{"compound": "intermetallic VMo2(0 0 1) surface", "space_group": "I4/mmm", "system": "film thickness 13.8 Å", "method": "MVS", "density of states within about 0.2 eV of the Fermi level [states/eV per atom]": 1.089}
{"compound": "ytterbium gold antimonide YbAuSb", "space_group": "P63mc", "system": "(10-10) face, film thickness 4.0 Å", "method": "r2SCAN+D4+SOC", "remark": "doubtful: the average over energy may be far from the value at the Fermi level itself, and can even change the other way", "density of states within about 0.2 eV of the Fermi level [states/eV per atom]": 3.225}